Relaxed structures from a DFT study of the reaction O-H* + Sn(NMe2)4 → O-Sn(NMe2)3* + HNMe2 (first ligand exchange) on hydroxylated monoclinic HfO2(-111), with 2.3 terminal OH, 2.3 bridging OH and 2.3 H2O per nm²

They can include metastable forms and reference structures, such as a clean host or a free molecule. Learned potentials proposed many of the starting structures, and made any amorphous part.

A slab (C6H41Hf36N3O84Sn), relaxed in r2SCAN+rVV10 with the first 54 atoms held:
171
Lattice="11.8704 0 0 -4.9449 11.0328 0 0 0 30" pbc="T T F"
H 5.781 0.335 6.001
H 0.175 4.016 6.002
H 6.436 7.677 6
H 2.74 1.61 6.149
H 3.403 8.965 6.148
O 3.085 2.509 6.249
H 2.27 3.106 6.204
H 9.008 5.277 6.155
H 8.532 6.772 6.204
O 3.746 9.864 6.249
H 2.931 10.46 6.204
O -2.521 6.178 6.25
O 6.57 0.337 6.549
O 7.226 7.679 6.548
O 0.965 4.016 6.55
H 7.351 2.435 6.778
H 1.745 6.111 6.779
H -3.86 9.795 6.774
O 7.866 3.129 7.224
O 2.26 6.805 7.224
O -3.345 10.486 7.223
O 10.631 0.476 7.784
O 5.025 4.154 7.785
O -0.58 7.831 7.784
O 4.208 0.469 7.934
O -1.397 4.146 7.936
O 4.867 7.824 7.936
Hf 9.511 2.274 8.338
Hf 3.906 5.952 8.338
Hf -1.699 9.63 8.337
Hf 3.778 2.548 8.42
Hf -1.828 6.225 8.42
Hf 4.438 9.903 8.42
O 8.237 0.675 8.486
O 2.632 4.353 8.487
O -2.974 8.031 8.483
Hf 6.253 0.118 8.598
O 1.75 1.951 8.561
Hf 0.649 3.796 8.598
O 8.016 5.628 8.565
Hf 6.913 7.473 8.598
O 2.41 9.307 8.561
Hf 0.501 0.396 8.899
Hf 6.766 4.074 8.9
Hf 1.161 7.751 8.899
O 5.815 2.093 9.198
O 0.21 5.771 9.199
O 6.476 9.449 9.198
O -0.583 2.231 9.48
O 5.682 5.909 9.48
O 0.077 9.586 9.479
O 8.479 3.11 9.806
O 2.873 6.789 9.806
O -2.731 10.466 9.805
O 4.403 10.214 10.449
O 3.738 2.86 10.461
O -1.854 6.534 10.458
O 6.618 0.161 10.829
O 1.019 3.859 10.849
O 7.283 7.513 10.837
O 0.203 0.307 11.026
O 6.468 3.971 11.022
O 0.866 7.639 11.026
Hf 5.46 1.997 11.35
Hf 6.126 9.351 11.35
Hf -0.14 5.671 11.365
O 4.204 0.419 11.587
O -1.405 4.087 11.565
Hf 5.995 5.972 11.606
O 4.859 7.769 11.576
Hf 0.396 9.648 11.611
Hf -0.266 2.316 11.663
Hf 8.522 3.482 11.815
O 4.031 5.368 11.823
Hf 2.903 7.166 11.811
O -1.556 9.038 11.833
Hf -2.706 10.861 11.806
O 9.663 1.679 11.86
Hf 8.391 0.092 12.022
Hf -2.807 7.457 12.027
Hf 2.783 3.781 12.05
O 1.763 1.831 12.39
O 8.041 5.481 12.376
O 2.432 9.159 12.385
O -3.974 9.303 12.541
O 7.234 1.933 12.556
O 1.617 5.614 12.638
O 4.51 2.93 12.935
O 5.15 10.242 12.923
O -1.086 6.535 12.96
O 6.021 6.348 13.612
O 0.431 10.028 13.61
O -0.201 2.799 13.689
O 3.246 7.244 13.946
O -2.368 10.93 13.921
O 8.85 3.525 13.955
O 2.454 3.704 14.223
O -3.181 7.4 14.151
O 3.089 11.025 14.165
Hf 1.473 1.724 14.536
Hf 7.764 5.388 14.469
Hf 2.137 9.069 14.523
O 0.211 0.134 14.699
Hf 7.608 1.965 14.752
O 6.519 3.832 14.825
Hf 2.046 5.678 14.823
O 0.869 7.492 14.753
Hf -3.622 9.355 14.751
O 5.618 1.433 14.86
O 6.277 8.777 14.914
Hf 5.125 10.585 14.948
Hf 4.498 3.224 14.959
Hf -1.138 7.02 14.981
Hf 5.012 7.204 15.092
Hf -0.603 10.889 15.07
Hf -1.296 3.479 15.28
O -2.319 5.36 15.429
O -1.571 9.022 15.417
O 9.62 1.603 15.456
O 0.176 5.057 15.534
O 4.044 5.315 15.479
O 3.247 1.628 15.627
O 3.887 8.996 15.633
O 0.389 2.393 16.199
O 6.682 6.334 16.179
O 1.043 10.031 16.17
H 7.189 7.052 16.598
H 1.563 10.738 16.598
O 7.26 1.612 16.797
O -3.896 9.127 16.813
H 2.92 3.817 17.046
O 1.97 6.184 16.956
H 11.238 0.559 17.063
H 6.096 2.612 17.133
H 0.783 2.739 17.069
O 5.32 3.267 17.111
O -0.861 6.971 17.103
O 5.901 10.702 17.086
H 5.724 4.145 17.154
H 6.689 10.076 17.151
H 8.051 1.574 17.341
H -3.089 9.112 17.335
H 2.786 5.994 17.43
H -0.453 7.777 17.44
N -1.567 3.948 17.643
H 9.037 5.659 17.616
H 8.186 4.113 17.744
Sn 0.201 5.271 17.805
C 2.76 3.529 18.08
C 9.08 4.671 18.056
H 9.504 2.073 18.19
H 3.14 2.51 18.192
H -0.622 2.178 18.356
N 1.356 3.594 18.405
C 10.327 2.735 18.475
H 3.392 4.179 18.709
H 9.043 4.761 19.149
H 10.197 2.969 19.536
H -1.789 6.94 19.594
N 0.143 6.118 19.689
H -0.507 8.16 19.726
H 1.214 2.048 19.843
C 1.183 3.145 19.787
H 2.18 5.669 19.958
C -0.815 7.143 20.037
H 1.826 7.406 19.965
H 0.247 3.494 20.215
C 1.441 6.414 20.261
H 1.987 3.526 20.43
H -0.943 7.181 21.128
H 1.397 6.398 21.359

A slab (C6H41Hf36N3O84Sn), relaxed in r2SCAN+rVV10 with the first 54 atoms held:
171
Lattice="11.8704 0 0 -4.9449 11.0328 0 0 0 30" pbc="T T F"
H 5.781 0.335 6.001
H 0.175 4.016 6.002
H 6.436 7.677 6
H 2.74 1.61 6.149
H 3.403 8.965 6.148
O 3.085 2.509 6.249
H 2.27 3.106 6.204
H 9.008 5.277 6.155
H 8.532 6.772 6.205
O 3.746 9.864 6.249
H 2.931 10.46 6.204
O -2.521 6.178 6.25
O 6.57 0.337 6.549
O 7.226 7.679 6.548
O 0.965 4.016 6.55
H 7.351 2.435 6.778
H 1.745 6.111 6.779
H -3.86 9.795 6.774
O 7.866 3.129 7.224
O 2.26 6.805 7.224
O -3.345 10.486 7.223
O 10.631 0.476 7.784
O 5.025 4.154 7.785
O -0.58 7.831 7.784
O 4.208 0.469 7.934
O -1.397 4.146 7.936
O 4.867 7.824 7.936
Hf 9.511 2.274 8.338
Hf 3.906 5.952 8.338
Hf -1.699 9.63 8.337
Hf 3.778 2.548 8.42
Hf -1.828 6.225 8.42
Hf 4.438 9.903 8.42
O 8.237 0.675 8.486
O 2.632 4.353 8.487
O -2.974 8.031 8.483
Hf 6.253 0.118 8.598
O 1.75 1.951 8.561
Hf 0.649 3.796 8.598
O 8.016 5.628 8.565
Hf 6.913 7.473 8.598
O 2.41 9.307 8.561
Hf 0.501 0.396 8.899
Hf 6.766 4.074 8.9
Hf 1.161 7.751 8.899
O 5.815 2.093 9.198
O 0.21 5.771 9.199
O 6.476 9.449 9.198
O -0.583 2.231 9.48
O 5.682 5.909 9.48
O 0.077 9.586 9.479
O 8.479 3.11 9.806
O 2.873 6.789 9.806
O -2.731 10.466 9.805
O 3.736 2.843 10.459
O -1.865 6.52 10.459
O 4.398 10.199 10.458
O 6.618 0.159 10.834
O 7.278 7.516 10.84
O 1.013 3.849 10.851
O 0.203 0.298 11.026
O 6.466 3.965 11.02
O 0.865 7.643 11.021
Hf 5.463 1.992 11.352
Hf -0.147 5.671 11.361
Hf 6.126 9.352 11.358
O 4.207 0.414 11.608
O -1.399 4.087 11.606
Hf 5.994 5.966 11.605
O 4.864 7.771 11.603
Hf 0.395 9.646 11.616
Hf -0.268 2.302 11.664
O 9.649 1.677 11.823
Hf 8.52 3.477 11.816
O 4.028 5.364 11.802
Hf 2.904 7.168 11.805
O -1.564 9.037 11.812
Hf -2.704 10.85 11.807
Hf 8.393 0.091 12.033
Hf 2.786 3.775 12.039
Hf -2.812 7.457 12.033
O 1.769 1.813 12.393
O 8.033 5.476 12.379
O 2.429 9.157 12.394
O 7.235 1.929 12.566
O 1.618 5.622 12.608
O -3.978 9.302 12.562
O 4.522 2.937 12.929
O -1.085 6.579 12.946
O 5.176 10.281 12.94
O 5.987 6.288 13.618
O 0.407 9.986 13.624
O -0.247 2.655 13.692
O 3.225 7.229 13.942
O -2.391 10.9 13.936
O 8.842 3.524 13.957
O 2.45 3.686 14.185
O -3.187 7.369 14.154
O 3.087 11.012 14.173
Hf 1.467 1.701 14.535
Hf 7.738 5.37 14.48
Hf 2.133 9.063 14.533
Hf 7.602 1.952 14.764
Hf 1.984 5.658 14.775
Hf -3.626 9.315 14.782
O 0.231 0.105 14.909
O 5.603 1.41 14.853
O 6.509 3.807 14.862
O 0.883 7.505 14.859
O 6.258 8.739 14.861
Hf 4.48 3.21 14.955
Hf -1.14 6.937 14.984
Hf 5.142 10.587 14.971
O 0.048 5.091 15.102
Hf 4.989 7.172 15.085
Hf -0.617 10.859 15.084
Hf -1.295 3.508 15.26
O 9.611 1.587 15.469
O -2.392 5.345 15.509
O 3.998 5.297 15.512
O -1.589 8.991 15.472
O 3.239 1.621 15.633
O 3.874 8.976 15.665
O 0.489 2.608 16.145
O 6.651 6.327 16.186
O 1.047 10.043 16.185
H 7.169 7.057 16.579
H 1.551 10.783 16.579
O 7.222 1.588 16.81
O -3.958 8.95 16.832
O 1.832 5.802 16.969
H 6.036 2.589 17.145
H 0.792 2.672 17.08
O 5.262 3.243 17.129
O -0.758 6.79 17.141
H 5.671 4.12 17.163
H 6.621 9.832 17.186
O 5.74 10.337 17.187
H 2.896 3.542 17.342
H 2.684 5.514 17.321
H 8.004 1.575 17.368
H -0.282 7.587 17.413
H -3.153 8.961 17.358
H 5.09 9.721 17.545
N -1.527 3.873 17.656
H 9.075 5.581 17.721
H 8.23 4.031 17.767
H 9.543 1.964 18.015
C 9.119 4.573 18.114
Sn 0.182 5.139 18.089
H -0.602 2.018 18.202
C 10.363 2.584 18.38
C 2.724 3.366 18.399
H 3.077 2.345 18.587
N 1.319 3.482 18.715
H 3.377 4.04 18.981
H 9.084 4.599 19.211
H 10.227 2.726 19.456
H -1.857 6.97 19.592
H -0.541 8.138 19.808
N 0.021 6.075 19.9
H 1.086 1.908 20.104
C 1.077 3.006 20.072
C -0.923 7.15 20.123
H 1.721 7.284 20.349
H 1.998 5.533 20.366
H 0.121 3.354 20.46
C 1.268 6.31 20.601
H 1.85 3.358 20.77
H -1.152 7.227 21.195
H 1.112 6.296 21.689

A slab (C6H41Hf36N3O84Sn), relaxed in r2SCAN+rVV10 with the first 54 atoms held:
171
Lattice="11.8704 0 0 -4.9449 11.0328 0 0 0 30" pbc="T T F"
H 5.781 0.335 6.001
H 0.175 4.016 6.002
H 6.436 7.677 6
H 2.74 1.61 6.149
H 3.403 8.965 6.148
O 3.085 2.509 6.249
H 2.27 3.106 6.204
H 9.008 5.277 6.155
H 8.532 6.772 6.204
O 3.746 9.864 6.249
H 2.93 10.46 6.204
O -2.521 6.178 6.25
O 6.57 0.337 6.549
O 7.226 7.679 6.548
O 0.964 4.016 6.55
H 7.351 2.435 6.778
H 1.745 6.111 6.779
H -3.86 9.795 6.774
O 7.866 3.129 7.224
O 2.26 6.805 7.224
O -3.345 10.486 7.223
O 10.631 0.476 7.784
O 5.026 4.154 7.785
O -0.58 7.831 7.784
O 4.208 0.469 7.934
O -1.398 4.146 7.936
O 4.867 7.824 7.936
Hf 9.511 2.274 8.338
Hf 3.906 5.952 8.338
Hf -1.699 9.63 8.337
Hf 3.778 2.548 8.42
Hf -1.828 6.225 8.42
Hf 4.438 9.903 8.42
O 8.237 0.675 8.486
O 2.632 4.353 8.487
O -2.974 8.031 8.483
Hf 6.253 0.118 8.598
O 1.75 1.951 8.561
Hf 0.649 3.796 8.598
O 8.016 5.628 8.565
Hf 6.913 7.473 8.598
O 2.41 9.307 8.561
Hf 0.501 0.396 8.9
Hf 6.766 4.074 8.9
Hf 1.161 7.751 8.899
O 5.815 2.093 9.198
O 0.21 5.771 9.199
O 6.476 9.449 9.198
O -0.583 2.231 9.48
O 5.682 5.909 9.48
O 0.077 9.586 9.479
O 8.479 3.11 9.806
O 2.873 6.789 9.806
O -2.731 10.466 9.805
O 3.742 2.85 10.455
O -1.87 6.527 10.452
O 4.409 10.217 10.474
O 1.013 3.834 10.828
O 7.277 7.541 10.846
O 6.63 0.161 10.85
O 0.208 0.286 11.027
O 6.467 3.976 11.027
O 0.864 7.648 11.021
Hf -0.139 5.667 11.343
Hf 5.472 1.994 11.355
Hf 6.107 9.357 11.382
O 4.2 0.418 11.584
Hf -0.266 2.29 11.614
O -1.399 4.095 11.6
Hf 5.998 5.988 11.648
O 4.856 7.764 11.572
Hf 0.398 9.649 11.602
O 9.651 1.684 11.835
Hf 8.503 3.508 11.812
O 4.051 5.353 11.84
Hf 2.913 7.154 11.814
O -1.577 9.048 11.818
Hf -2.699 10.849 11.803
Hf 2.787 3.768 12.029
Hf -2.826 7.453 12.026
Hf 8.42 0.093 12.071
O 1.769 1.804 12.394
O 8.017 5.511 12.389
O 2.446 9.149 12.387
O 7.24 1.946 12.57
O 1.623 5.603 12.557
O -3.996 9.297 12.634
O 4.506 2.912 12.931
O -1.096 6.61 12.909
O 5.197 10.219 13.007
O -0.241 2.635 13.62
O 0.437 10.032 13.593
O 6.029 6.441 13.669
O 8.815 3.595 13.924
O 3.227 7.175 13.948
O -2.391 10.923 13.937
O 8.041 0.018 14.203
O 2.425 3.664 14.178
O -3.163 7.378 14.184
Hf 1.462 1.711 14.537
Hf 2.153 9.056 14.485
Hf 7.713 5.433 14.569
Hf 7.598 1.999 14.763
O 0.006 5.107 14.83
Hf 1.982 5.637 14.767
O 0.905 7.503 14.847
Hf -3.562 9.337 14.773
O 5.611 1.422 14.861
O 6.483 3.824 14.855
Hf -1.118 6.9 14.919
O 0.244 0.12 14.968
Hf 4.465 3.21 14.959
Hf -1.285 3.538 15.058
Hf 5.118 10.641 15.126
Hf -0.586 10.884 15.058
Hf 4.94 7.112 15.251
O 9.636 1.706 15.4
O -1.503 8.989 15.355
O 4.005 5.253 15.49
O 6.381 8.791 15.535
O 3.904 8.965 15.502
O 3.217 1.621 15.629
O -2.354 5.333 15.625
O 0.375 2.711 16.181
O 6.752 6.292 16.171
O 1.05 10.021 16.177
H 0.88 3.435 16.594
H 1.571 10.751 16.569
O 7.267 1.615 16.801
O 1.58 5.385 16.821
O -3.396 8.996 16.916
O 5.145 3.077 17.143
O -0.43 7.025 17.131
H 0.026 7.882 17.108
H -2.493 8.732 17.133
H 5.962 2.478 17.16
H 0.33 6.354 17.17
O 4.989 10.878 17.201
H 10.198 0.761 17.34
H 8.052 1.458 17.335
H 5.491 3.963 17.311
H 2.347 5.388 17.399
Sn 6.905 7.825 17.546
N 4.801 7.285 17.664
H 3.781 9.145 17.798
H 2.747 7.72 17.851
H 0.663 0.086 17.967
H 7.627 4.882 18.009
H 3.931 5.399 18.146
H 5.69 5.46 18.242
C 3.712 8.132 18.177
H 9.304 5.259 18.356
C 4.782 6.029 18.423
H 5.692 9.999 18.379
C 8.279 5.356 18.743
N 6.496 9.596 18.927
N 7.912 6.743 18.966
C -4.431 10.732 18.972
H -1.935 7.301 19.319
H 3.697 8.146 19.273
H -3.47 10.428 19.382
H 4.73 6.21 19.503
H 0.096 0.492 19.602
H 8.215 4.79 19.684
C -2.941 7.405 19.756
H -3.148 8.469 19.862
H 5.566 8.241 20.255
C 6.071 9.203 20.28
H 5.399 9.955 20.703
H -2.899 6.979 20.77
H 6.942 9.105 20.927

A slab (C6H41Hf36N3O84Sn), relaxed in r2SCAN+rVV10 with the first 54 atoms held:
171
Lattice="11.8704 0 0 -4.9449 11.0328 0 0 0 30" pbc="T T F"
H 5.781 0.335 6.001
H 0.175 4.016 6.002
H 6.436 7.677 6
H 2.74 1.61 6.149
H 3.403 8.965 6.148
O 3.085 2.509 6.249
H 2.27 3.106 6.204
H 9.008 5.277 6.155
H 8.532 6.772 6.205
O 3.746 9.864 6.249
H 2.931 10.46 6.204
O -2.521 6.178 6.25
O 6.57 0.337 6.549
O 7.226 7.679 6.548
O 0.965 4.016 6.55
H 7.351 2.435 6.778
H 1.745 6.111 6.779
H -3.86 9.795 6.774
O 7.866 3.129 7.224
O 2.26 6.805 7.224
O -3.345 10.486 7.223
O 10.631 0.476 7.784
O 5.025 4.154 7.785
O -0.58 7.831 7.784
O 4.208 0.469 7.934
O -1.397 4.146 7.936
O 4.867 7.824 7.936
Hf 9.511 2.274 8.338
Hf 3.906 5.952 8.338
Hf -1.699 9.63 8.337
Hf 3.778 2.548 8.42
Hf -1.828 6.225 8.42
Hf 4.438 9.903 8.42
O 8.237 0.675 8.486
O 2.632 4.353 8.487
O -2.974 8.031 8.483
Hf 6.253 0.118 8.598
O 1.75 1.951 8.561
Hf 0.649 3.796 8.598
O 8.016 5.628 8.565
Hf 6.913 7.473 8.598
O 2.41 9.307 8.561
Hf 0.501 0.396 8.899
Hf 6.766 4.074 8.9
Hf 1.161 7.751 8.899
O 5.815 2.093 9.198
O 0.21 5.771 9.199
O 6.476 9.449 9.198
O -0.583 2.231 9.48
O 5.682 5.909 9.48
O 0.077 9.586 9.479
O 8.479 3.11 9.806
O 2.873 6.789 9.806
O -2.731 10.466 9.805
O 3.742 2.852 10.457
O -1.859 6.546 10.465
O 4.401 10.207 10.454
O 6.619 0.16 10.833
O 1.021 3.865 10.836
O 7.281 7.514 10.842
O 0.199 0.289 11.024
O 6.471 3.974 11.024
O 0.865 7.643 11.023
Hf 5.469 1.99 11.349
Hf -0.155 5.675 11.354
Hf 6.129 9.349 11.355
O -1.407 4.095 11.543
O 4.204 0.417 11.596
Hf -0.256 2.299 11.615
Hf 5.998 5.968 11.622
O 4.864 7.766 11.585
Hf 0.39 9.647 11.615
O 9.661 1.68 11.847
Hf 8.522 3.492 11.817
O 4.031 5.364 11.837
Hf 2.914 7.175 11.802
O -1.562 9.038 11.833
Hf -2.709 10.864 11.829
Hf 8.395 0.098 12.03
Hf 2.782 3.757 12.039
Hf -2.817 7.46 12.05
O 1.759 1.825 12.385
O 8.041 5.49 12.396
O 2.428 9.159 12.392
O 7.236 1.937 12.562
O 1.611 5.632 12.61
O -3.978 9.285 12.571
O 4.515 2.918 12.927
O 5.149 10.238 12.934
O -1.093 6.564 12.973
O -0.216 2.791 13.593
O 6.036 6.353 13.633
O 0.419 10.003 13.622
O 8.847 3.555 13.937
O -2.371 10.908 13.938
O 3.232 7.244 13.951
O 2.448 3.704 14.194
O -3.157 7.369 14.212
O 3.082 11.028 14.173
Hf 7.779 5.369 14.52
Hf 2.14 9.081 14.528
Hf 1.407 1.776 14.626
O 0.208 0.124 14.713
Hf 1.96 5.681 14.718
Hf 7.612 1.985 14.767
Hf -3.608 9.354 14.787
O 5.618 1.425 14.879
Hf 4.483 3.201 14.945
O 6.512 3.828 14.855
O 0.886 7.523 14.905
Hf -1.137 6.896 15.006
O 6.281 8.776 14.96
Hf 5.127 10.596 14.958
O 0.061 5.152 15.102
Hf 5.022 7.203 15.105
Hf -0.622 10.886 15.07
Hf -1.195 3.462 15.168
O 9.606 1.61 15.431
O 4.089 5.282 15.446
O -1.566 9.026 15.491
O 3.236 1.642 15.646
O -2.371 5.299 15.647
O 3.881 8.997 15.658
O 0.301 2.527 16.113
O 6.663 6.318 16.211
O 1.06 10.071 16.191
H 3.19 5.432 16.629
H 7.193 7.006 16.644
H 1.562 10.825 16.558
O 7.267 1.705 16.83
O 2.236 5.671 16.929
O -3.914 9.232 16.861
H 11.208 0.688 17.043
H 5.626 4.201 17.129
H -0.878 8.254 17.085
O 5.894 10.82 17.107
H 5.997 2.685 17.187
O 5.213 3.323 17.156
H 6.698 10.215 17.171
O -0.901 7.294 17.256
H 8.075 1.686 17.352
H -3.113 9.247 17.39
H 1.781 3.15 17.934
H -0.18 7.102 17.925
H 4.008 8.651 18.216
H 1.665 8.927 18.291
H 5.699 8.225 18.428
N 4.373 6.66 18.826
C 4.693 8.082 18.845
H 3.191 2.6 18.868
C 2.166 2.986 18.942
Sn 2.457 5.972 18.876
H 6.333 5.969 19.04
C 1.171 8.671 19.229
H 0.22 9.218 19.248
N 0.896 7.235 19.289
H 1.538 2.213 19.403
H 5.092 4.806 19.519
C 5.361 5.865 19.54
N 2.07 4.201 19.748
H 4.699 8.516 19.856
H 1.774 9.03 20.072
H -0.884 7.355 20.386
H -0.037 5.803 20.517
C 0.102 6.884 20.467
H 5.49 6.172 20.589
C 2.522 4.009 21.114
H 3.562 3.656 21.187
H 0.559 7.227 21.405
H 1.889 3.261 21.607
H 2.441 4.937 21.689
